Computed values

ωB97M-V//ωB97X-D3(BJ) gives dissociative electron attachment to gas-phase ReO3Cl yielding ReO3⁻ + Cl (remark: not checked against measurements) a 0 K thermochemical threshold energy of 0.47 eV. PBE0-D3(BJ)//ωB97X-D3(BJ) predicts that the gas-phase ion-pair formation e⁻ + PO2F → PO2⁺ + F⁻ + e⁻ (remark: not checked against measurements) has a 0 K thermochemical threshold energy of 12.71 eV. CCSD(T)//ωB97X-D3(BJ) gives the gas-phase ion-pair process e⁻ + SnF3(OH) → SnF3⁺ + OH⁻ + e⁻ (remark: not checked against measurements) a 0 K thermochemical threshold energy of 12.09 eV. r²SCAN-D4//ωB97X-D3(BJ) gives the gas-phase DI channel e⁻ + MoFCl → 2e⁻ + MoCl⁺ + F (remark: not checked against measurements) a 0 K thermochemical threshold energy of 13.43 eV. B2GP-PLYP-D3(BJ)//ωB97X-D3(BJ) predicts that the gas-phase dissociative ionization e⁻ + Al(iPr)Cl → Al(iPr) + Cl⁺ + 2 e⁻ (remark: not checked against measurements) has a 0 K thermochemical threshold energy of 16.58 eV. ωB97M-V//ωB97X-D3(BJ) predicts that the gas-phase dissociative ionization e⁻ + InH2(OSiMe3) → InH2⁺ + OSiMe3 + 2 e⁻ (remark: not checked against measurements) has a 0 K thermochemical threshold energy of 10.77 eV. B2GP-PLYP-D3(BJ)//ωB97X-D3(BJ) gives the gas-phase dissociative electron attachment e⁻ + AcOnBu → CH3C(O)OCH2⁻ + nPr (parent molecule: butyl acetate) (remark: not checked against measurements) a 0 K thermochemical threshold energy of 3.22 eV. PBE0-D3(BJ)//ωB97X-D3(BJ) predicts that the gas-phase dissociative ionization e⁻ + TeCl(NEtMe) → Te(NEtMe) + Cl⁺ + 2 e⁻ (remark: not checked against measurements) has a 0 K thermochemical threshold energy of 15.72 eV. PBE0-D3(BJ)//ωB97X-D3(BJ) predicts that the gas-phase dissociative ionization e⁻ + GeH2Cl2 → GeHCl2⁺ + H + 2 e⁻ (remark: not checked against measurements) has a 0 K thermochemical threshold energy of 11.48 eV. r²SCAN-D4//ωB97X-D3(BJ) gives the gas-phase dissociative ionization e⁻ + ZnEtCl → ZnCl⁺ + C2H5 + 2 e⁻ (remark: not checked against measurements) a 0 K thermochemical threshold energy of 11.86 eV. ωB97M-V//ωB97X-D3(BJ) gives the gas-phase dissociative electron attachment e⁻ + AlEt2Cl → AlEtCl⁻ + C2H5 (remark: not checked against measurements) a 0 K thermochemical threshold energy of 1.73 eV. ωB97M-V//ωB97X-D3(BJ) gives the gas-phase ion-pair formation e⁻ + PH2(tBu) → PH(tBu)⁺ (rearranged) + H⁻ + e⁻ (remark: not checked against measurements) a 0 K thermochemical threshold energy of 9.40 eV.